DFT results

## Pt2Al3 (space group P-3m1, No. 164)
GGA-PBE results
density of states N(E) averaged over approximately EF ± 0.2 eV: 0.177 states/eV per atom

## ScInN2 (space group R-3m, No. 166)
PW91 results
calculated smallest direct gap: 2.396 eV